Simulation summary

Within rev-vdW-DF2//r2SCAN+rVV10, a neutral S atom on As's site in clean GaAs(001) β2(2×4) (2.55 nm² cell) (remark: r2SCAN+rVV10 missed its lab check; the reference has a trapped carrier, so it depends on that one's depth) is found to have an E<sub>seg</sub>(L7→L1), negative for favourable segregation of -0.28 eV, a segregation energy from the seventh atomic layer to the third atomic layer (a fourfold site) (negative if favourable) of -0.40 eV and a segregation energy L7 → L5 (negative = favourable) of -0.22 eV.

A neutral Te atom on As's site in clean GaAs(001)-β2(2×4) (2.55 nm² cell) was studied in rev-vdW-DF2//r2SCAN+rVV10 (remark: r2SCAN+rVV10 missed its lab check; the reference has a trapped carrier, so it depends on that one's depth), where its E<sub>seg</sub>(L7→L1), negative for favourable segregation equals -0.76 eV, its segregation energy from the seventh atomic layer to the third atomic layer (a fourfold site) (negative if favourable) equals -0.28 eV, its segregation energy from the seventh atomic layer to the third atomic layer (a threefold site next to one anion) (negative if favourable) equals -0.61 eV and its segregation energy L7 → L5 (negative = favourable) equals -0.20 eV.